Calculated properties

LDA gives RP-structured Sr4Zr3O10 ((001) film at -2% biaxial strain, space group P21/c, the ideal Ruddlesden-Popper cell's axes a ≤ b, single domain at 0 K and fixed strain) (remark: not checked against measurements; the Ruddlesden-Popper cell can't hold tilts that may lower it) a mean static permittivity of 28.1, a static permittivity normal to the film of 23.1, a static permittivity along a of 30.6, a static permittivity along b of 30.6 and a static permittivity along c of 23.1.
r2SCAN with HSE06 band edges gives Ce on B's site in Al7BN8 (space group Cm) (an ordered alloy) (remark: a charge may not be stable; the carriers may be the host's own; not checked against measurements) a lowest stable charge of -2 e.
r2SCAN ΔSCF predicts that an O atom (neighbours Zn at 1.94 Å (which has 4 O), Zn at 2.05 Å (5 O), In at 2.18 Å (5 O), In at 2.24 Å (6 O)) in amorphous indium zinc oxide with an atomic In:Zn ratio of 1:2 (defect-free, quenched sample 5) (remark: not checked against measurements; a learned potential made the glass) has a core-level O 1s binding-energy shift (relative to its element's mean in the defect-free film) of -0.05 eV.
r2SCAN predicts that C at the coincidence interface of Ir(111) with bcc Ta(110) (one solute atom per 0.77 nm², matched at 6:5 surface cells, rotated by 19.5°, Ta strained by 0.8% and -1.3%) (remark: this method missed its lab check; an idealized interface, with no sites tried inside the Ta; the conductor would break within itself first) has a Rice-Wang change in the work of separation per solute atom (negative if embrittling) (solute on the Ir fracture surface) of 0.39 eV and a change in the work of separation per area (solute on the Ir fracture surface) of 0.08 J/m².
r2SCAN with semicore states gives an In atom (bonded to 6 O at 2.11 to 2.30 Å) in amorphous indium gallium oxide with an atomic In:Ga ratio of 3:1 (defect-free, quenched sample 8) (remark: such values missed their lab check, which had only other elements; a learned potential made the glass) a quadrupole coupling C_Q of ¹¹⁵In of -140 MHz.
r2SCAN on r2SCAN+rVV10 geometries predicts that reacted XeF2 (split into Xe (with no bond to the surface), CH3F (with CH3 from the slab, with no bond to the surface) and F (on Si)) on CH3/Si(111) (1 ML, atop) (coverage 0.87 per nm²) (remark: other products may be lower) has a shift of the vacuum level by the adsorbate (relative to the adsorbate-free surface) of 0.05 eV.
optB86b-vdW on r2SCAN geometries gives vacancy-mediated Ga diffusion in MoSi2 (molybdenum silicide) (space group #139) (on Si's site, paired with a vacancy of Si) (remark: not checked against measurements; may not be converged with the cell's size) a solute-vacancy binding energy (positive if they attract) of -0.12 eV.
r2SCAN+rVV10 predicts that a Xe atom (no bond to the surface) of reacted XeF2 (split into Xe (with no bond to the surface) and 2 × F (on Si)) on bare Si0.5Ge0.5(100), with buckled dimers (p(2×2)) (coverage 0.82 per nm²) (remark: one random arrangement of the alloy; other products may be lower) has a height above the adsorbate-free surface's top heavy atom of 1.7 Å.
r2SCAN predicts that an In atom (bonded to 5 O; 3.13 Å from the defect) at interstitial H (charge -1; as H on metal; nearest metals In at 1.8 Å, In at 2.0 Å, In at 2.9 Å, In at 3.1 Å and In at 3.1 Å) in am-In2O3 (remark: not checked against measurements; a learned potential made the glass; usually not the lowest form at this charge; includes a lasting rearrangement of the glass; without the cell's charged background, about 0.2 eV higher per unit of positive charge; with the core hole its sign may differ) has an initial-state In 1s binding-energy shift (relative to its element's mean in the defect-free film) of 0.21 eV and an initial-state In 1s binding-energy shift (relative to the same atom without the defect) of -0.12 eV.
r2SCAN molecular dynamics predicts that a struck O lattice atom in InGaZnO4 (indium gallium zinc oxide) (layered, Ga/Zn-ordered structure, axes b < a < c, bonded to 1 Ga and 3 In, 182-atom cell at 0 K, kicked along [-0.05 1 0.05], 39° from pointing at a bonded neighbour, on a line that passes 0.5 Å from the O atom 3.3 Å ahead) has a greatest kinetic energy of any other atom (after a recoil of 11.9 eV) of 0.7 eV, a greatest kinetic energy of any other atom (after a recoil of 14.3 eV) of 0.8 eV and a greatest kinetic energy of any other atom (after a recoil of 17.2 eV) of 1.9 eV.
r2SCAN gives Au in an interstitial position (Au_i) in rhombohedral AlLaO3 (remark: the spin is unsure; a lower state may be missing) a unpaired electrons (charge +3) of 0.0, a unpaired electrons (charge +2) of 1, a unpaired electrons (charge +1) of 0.0 and a local moment on the Au atom (charge +2, in its PAW sphere) of 0.40 μB.
r2SCAN gives Os on Zr's site in ZrN (space group Fm-3m) (rich limits set by the pure elements or spontaneous vacancies, ignoring other compounds) (remark: not checked against measurements) a solution energy (Zr-rich, Os from bulk Os) of 5.64 eV and a solution energy (N-rich, Os from bulk Os) of 3.42 eV.
RPBE//rev-vdW-DF2 gives the transfer of one hydrogen atom from CoH(PF3)4* to the surface, leaving Co(PF3)4*, on CoSi(100) (Co/Si-terminated, 2.6 preadsorbed N(CH3)2/nm²) (1.56 nm² cell) (remark: it may split as it lands; the reactant is unbound in this method, so this means little) an activation barrier from the adsorbed reactant of 1.42 eV.
r2SCAN+rVV10//rev-vdW-DF2 predicts that the sublimation 1/4 Li4(C4F9O)4(s) → LiC4F9O(g) (C4F9O has SMILES [O-]C(C(F)(F)F)(C(F)(F)F)C(F)(F)F) (molecular crystal, space group P21/c, 4 formula units per primitive cell) (remark: the same calculation in rev-vdW-DF2 missed its lab check on differences between like compounds; the molecule's bonding changes as it leaves the crystal) has a static sublimation energy (no vibrations) of 207.8 kJ/mol and a sublimation enthalpy at 298 K (estimated as the static energy minus 2RT) of 202.9 kJ/mol.
RPBE predicts that the symmetric [1-10] tilt boundary Σ19 (116) with N solute in its core in body-centred cubic W (1.62 solute atoms per nm²) (remark: the same calculation in r2SCAN missed its lab check) has a segregation energy from its most stable site in bulk W (negative if bound) (most stable site) of -2.57 eV.
r2SCAN predicts that an O atom (bonded to 2 In and 1 Ga; 3.09 Å from the defect) at an O vacancy with one H 4.2 Å away (charge -1; as H on metal; the missing O was bonded to 1 In and 2 Ga; the metals nearest to the vacant site are Zn at 1.7 Å, In at 1.8 Å, In at 2.3 Å, In at 2.4 Å and Ga at 3.5 Å) in amorphous InGaZnO_x (In/Ga/Zn molar ratio 4/1/1) (remark: such values missed their lab check; a learned potential made the glass; metals trap two of the electrons, and in HSE06 such forms are almost never as stable as charge +1) has a quadrupole coupling C_Q of ¹⁷O of 3.75 MHz and a field-gradient asymmetry η of 0.81.
r2SCAN on r2SCAN+rVV10 geometries gives the reaction Te-O + HF → Te-F + H-O of one molecule with one Te-O bond in TeO2 in non-crystalline form (lowest found in a search over such bonds) (remark: the same calculation in r2SCAN+rVV10 missed its lab check on reaction energies; a learned potential made the glass; the attacked bond doesn't fully break) a reaction energy (from the free gas and the empty glass, negative if favourable) of -1.01 eV.
HSE06 gives In on Hf's site next to Nb on Hf's site in monoclinic HfO2 (space group P21/c) (in its lowest form at each charge) (remark: not checked against measurements) a relaxation volume (charge -1, Fermi level at the valence band top) of 2.1 Å³ and a relaxation volume (charge -1, Fermi level at the conduction band bottom) of 2.1 Å³.
HSE06 on r2SCAN+rVV10 geometries predicts that tetragonal (P42/nmc) HfO2 with Al on 6.25% of the cation sites and W on 3.12% of the cation sites (stress-free, one quasi-random Hf29Al2WO64 cell) (remark: not checked against measurements; the tetragonal cell is distorted, and is tetragonal only on average) has a theoretical band gap (counting any defect levels) of 4.25 eV.
HSE06 ΔSCF on r2SCAN geometries gives an O atom (neighbours Ga at 1.81 Å (which has 4 O), Ga at 1.82 Å (4 O), In at 2.13 Å (6 O)) in amorphous indium gallium oxide with an atomic In:Ga ratio of 1:5 (defect-free, quenched sample 4) (remark: not checked against measurements; a learned potential made the glass) a core-level O 1s binding-energy shift (relative to its element's mean in the defect-free film) of -0.11 eV.
DD-r2SCAN predicts that Be on Si's site next to Ti on Si's site in 4H-SiC (space group P63mc) (on the hexagonal site of Si and the quasi-cubic site of Si, net spin 2 μB at charge 0 and 1 μB at charge -1) (remark: the spin is unsure; the carrier changes its orbital on the way; such barriers missed their lab check, and real ones can be far lower) has a Marcus capture barrier (hole capture at charge -1) of 0.01 eV.
PBEsol predicts that B at the coincidence interface of Ir(111) with TiN(001) (one solute atom per 1.02 nm², matched at 16:11 surface cells, rotated by 4.3°, TiN strained by 3.6% and 0.3%) (remark: not checked against measurements; an idealized interface, with no sites tried inside the TiN) has a segregation energy from an interstitial site in bulk Ir (negative if bound) (most stable site) of -2.68 eV.
r2SCAN+rVV10//rev-vdW-DF2 predicts that Al(N(CH3)2)Cl2 adsorbed on Al/Ru-terminated RuAl(110) (remark: the same calculation in rev-vdW-DF2 missed its lab check; the slab's lower magnetic state isn't used) has an adsorption energy (negative if bound) of -3.00 eV and a formation energy (against Al(s), CH4(g), NH3(g), HCl(g) and H2(g)) of -3.37 eV.
HSE06 + one-dimensional multiphonon theory predicts that an Os-for-Al substitution (Os_Al) in AlN (aluminum nitride) (net spin 1 μB at charge +2 and 0 μB at charge +1) (remark: the carrier changes its orbital on the way; from an extrapolated curve; such values missed their lab check badly, and real capture can be far faster) has a direct multiphonon capture cross-section at 300 K (hole capture at charge +1) of 1.2e-22 cm², a direct multiphonon capture cross-section at 150 K (hole capture at charge +1) of 9.1e-24 cm², a direct multiphonon capture cross-section at 450 K (hole capture at charge +1) of 5.1e-22 cm², a direct multiphonon capture coefficient at 300 K (hole capture at charge +1) of 1.1e-15 cm³/s and an activation energy of the capture cross-section near 300 K (hole capture at charge +1) of 0.09 eV.
PBE0-D3(BJ)/SMD//B3LYP-D4 gives the aqueous cleavage of the Si-O bond of Si-OH at a corner of the cube Si8O12, whose other corners bear H (a cluster model of SiO2) by water (3 further explicit waters, in pure water, associative path) (remark: this method missed its lab check) a Gibbs energy of the reactant complex relative to the separated reactants (25 °C) of 11.6 kJ/mol, a Gibbs energy of the first transition state relative to the separated reactants (Si-O forms, 25 °C) of 60.5 kJ/mol, a Gibbs energy of the first intermediate relative to the separated reactants (adduct, 25 °C) of 57.3 kJ/mol, a Gibbs energy of the second intermediate relative to the separated reactants (adduct, 25 °C) of 91.8 kJ/mol, a Gibbs energy of the third intermediate relative to the separated reactants (adduct, 25 °C) of 55.0 kJ/mol and a Gibbs energy of the fourth transition state relative to the separated reactants (Si-O breaks, 25 °C) of 61.9 kJ/mol.
r2SCAN+rVV10 with PBEsol's Born charges and ε∞ gives rock-salt CaO with 8 Zn for Ca in 16 formula units (one quasi-random cell, stress-free, space group P1, pseudocubic axes a ≤ b ≤ c, single domain at 0 K and fixed strain) (remark: not checked against measurements) a permittivity between fields of ±1 MV/cm (along b) of 21.7, a polarization induced by 1 MV/cm (along b, in the stiffer sense) of 1.79 μC/cm², an energy density stored at 1 MV/cm (along b, in the stiffer sense) of 0.93 J/cm³, a polarization induced by 1 MV/cm (along b, in the softer sense) of 1.87 μC/cm² and an energy density stored at 1 MV/cm (along b, in the softer sense) of 0.84 J/cm³.
r2SCAN+rVV10 gives the etch step (*N)Si(OH)3 + H2O(g) + H2O(g) → *NH + H2O(g) + Si(OH)4(g) (H2O breaking the last Si-N back bond, with a second H2O as the proton's relay; once the site has reacted with 2 H2O; the site also has a dative bond to *NH2) on β-Si3N4(10-10) with a mixed termination of 4.5 NH2 nm⁻² and 4.5 NH nm⁻² (1.32 nm² cell) a zero-point correction to the activation barrier (from the adsorbed state) of -0.14 eV, a zero-point correction to the transition-state energy (relative to the separated reactants) of 0.08 eV, a zero-point correction to the co-adsorption energy of both molecules before reaction of 0.22 eV and a zero-point correction to the reaction energy (from the separated reactants to the separated products) of -0.05 eV.
transition-state theory on r2SCAN+rVV10 gives the reaction S-S + CH3OH → S-OCH3 + H-S of one molecule with one S-S bond in GeS2 in non-crystalline form (at one 2.05 Å bond picked as typical, with the attacked S bonded to 1 S and 1 Ge, and the leaving S to 1 S and 1 Ge at an angle of 93° to the bond) (remark: not checked against measurements; a learned potential made the glass; may be several orders of magnitude too high; the highest of 2 saddles; no tunnelling or back reaction) a log10 of the rate constant in s⁻¹ (once the molecule is beside the bond, 25 °C) of -27.3 and a log10 of the rate per bond in s⁻¹ (in equilibrium with the gas at 1 bar, 25 °C) of -31.3.
rev-vdW-DF2//r2SCAN+rVV10 predicts that the reaction Mg* + 2 F* + H(Me2amd)(g) → Mg vacancy + MgF(Me2amd)(g) + HF(g) (Me2amd = N,N'-dimethylacetamidinate) at a top Mg atom (originally bonded to 5 F) on MgF2(110) facet (1.58 nm² cell) (remark: r2SCAN+rVV10 missed its lab check on which materials etch) has an overall reaction energy per atom removed of 5.41 eV.
rev-vdW-DF2 predicts that the reaction of adsorbed CH3CH2OH with adsorbed Br to give adsorbed CH3CH2O and adsorbed HBr on Mo(110) pre-covered with 5.3 Br atoms per nm² (1.12 nm² cell) (remark: this method missed its lab check on clean surfaces' barriers; the layer rearranges into a higher form than its reference, and a lower one may exist) has an activation barrier from the separately adsorbed reactants of 1.12 eV, a reverse activation barrier from the separately adsorbed products of 0.31 eV and an energy of the transition state less that on the clean surface, both relative to the gas of 0.60 eV.
r2SCAN+rVV10 predicts that the (001) surface of anatase TiO2, initially bare, after O→S exchange of 7.0 per square nanometre (1.28 nm² cell) (remark: from a provisional projection; the starting surface has a lower form) has a mean ICOHP of the intact back bonds to O before the modification (surface Ti bonded to 2 S of the added atoms) of -4.18 eV and a mean ICOHP of the intact back bonds to O after the modification (surface Ti bonded to 2 S of the added atoms) of -4.16 eV.
DD-PBE0 on HSE06 geometries gives F on O's site next to interstitial H in HfSiO4 (space group I41/amd) (charge +1, spin 1/2, about C1 symmetry, nucleus: H with 2 O at 1.82 to 2.06 Å, 1 Si at 1.98 Å and 1 F at 2.01 Å, part of the defect and with the most spin) (remark: this charge is never the stable one) an isotropic ¹H hyperfine coupling a of 1230 MHz, an axial ¹H hyperfine coupling b (A∥ = a + 2b) of 4.98 MHz and a net spin on the atom (in its Voronoi cell) of 0.637 electrons.